Relaxed structures from a DFT study of the reaction HCOOH* → HCO* + OH* on Ru(0001) precovered with 9.8 O per nm²

They can include metastable forms and reference structures, such as a clean host or a free molecule. Learned potentials proposed many of the starting structures, and made any amorphous part.

A slab (O10Ru64), relaxed in rev-vdW-DF2 with the first 32 atoms held:
74
Lattice="10.8425 0 0 -5.4212 9.3898 0 0 0 22.5" pbc="T T F"
Ru 0 1.565 6
Ru 2.711 1.565 6
Ru 5.421 1.565 6
Ru 8.132 1.565 6
Ru -1.355 3.912 6
Ru 1.355 3.912 6
Ru 4.066 3.912 6
Ru 6.777 3.912 6
Ru -2.711 6.26 6
Ru 0 6.26 6
Ru 2.711 6.26 6
Ru 5.421 6.26 6
Ru -4.066 8.607 6
Ru -1.355 8.607 6
Ru 1.355 8.607 6
Ru 4.066 8.607 6
Ru 1.355 0.783 8.138
Ru 4.066 0.783 8.138
Ru 6.777 0.783 8.138
Ru 9.487 0.783 8.138
Ru 0 3.13 8.138
Ru 2.711 3.13 8.138
Ru 5.421 3.13 8.138
Ru 8.132 3.13 8.138
Ru -1.355 5.477 8.138
Ru 1.355 5.477 8.138
Ru 4.066 5.477 8.138
Ru 6.777 5.477 8.138
Ru -2.711 7.825 8.138
Ru 0 7.825 8.138
Ru 2.711 7.825 8.138
Ru 5.421 7.825 8.138
Ru 6.793 3.917 10.241
Ru 5.436 6.263 10.244
Ru -0.004 1.575 10.293
Ru 2.715 1.566 10.258
Ru 5.42 1.564 10.258
Ru 8.135 1.587 10.26
Ru -1.37 3.903 10.257
Ru 1.338 3.926 10.259
Ru 4.061 3.918 10.298
Ru -2.725 6.258 10.284
Ru 0.012 6.266 10.271
Ru 2.687 6.263 10.293
Ru -4.066 8.604 10.266
Ru -1.356 8.595 10.252
Ru 1.344 8.602 10.265
Ru 4.066 8.605 10.264
Ru 1.343 0.739 12.316
Ru -2.708 7.848 12.314
Ru 4.052 0.846 12.357
Ru 6.755 0.756 12.405
Ru 9.538 0.79 12.414
Ru 0.014 3.088 12.415
Ru 2.784 3.052 12.431
Ru 5.33 3.07 12.424
Ru -1.39 5.509 12.417
Ru 4.054 5.494 12.429
Ru 6.778 5.487 12.403
Ru -0.065 7.882 12.434
Ru 5.491 7.857 12.421
Ru 8.123 3.131 12.463
Ru 1.382 5.46 12.51
Ru 2.699 7.814 12.536
O 8.134 1.537 13.632
O -1.338 3.925 13.649
O 6.697 3.905 13.628
O 5.487 6.289 13.645
O 1.402 3.77 13.654
O 2.755 6.203 13.736
O -0.105 6.324 13.656
O 1.238 8.669 13.701
O 4.19 8.67 13.671
O 4.064 2.258 13.802
